Simulation summary

SnSi3O8 [C2] by WC -> theoretical band gap 3.44 eV
Al12Sb3PAs8 [Cm], ε_biax = +1.5% in the (001) plane by GGA-PBE -> energy relative to the unstrained structure 3.907 meV/atom, mean in-plane stress (negative in compression) 1.684 GPa
LaPbAlNbO6 [F-43m] by GGA-PBE -> electronic DOS in a window of about ±0.2 eV centered on the Fermi energy 0.544 states/eV per atom
TiAg [P4/nmm], constrained to the TiCd lattice by WC (remark: doubtful) -> average vF 2.248 10⁵ m/s